Simulation summary

Si2H6 on Co/Si-terminated CoSi(100) + 0.6 iPr-dad/nm² precoverage (1.56 nm² cell, iPr-dad: 1,4-diisopropyl-1,4-diazabutadiene) was studied in r2SCAN+rVV10//rev-vdW-DF2 (remark: the same calculation in rev-vdW-DF2 missed its lab check on clean surfaces; it may split as it lands; the slab's lower magnetic state isn't used), where its E_ads (negative if bound) equals -2.73 eV. Within RPBE-D3//r2SCAN+rVV10, acetylacetone (enol) adsorbed on β-Si3N4(0001) with 6.0 Cl and 6.0 NH per nm² (coverage 0.67 per nm², intact) (remark: not checked against measurements) is found to have an adsorption energy E_ads (negative = exothermic) of -0.37 eV.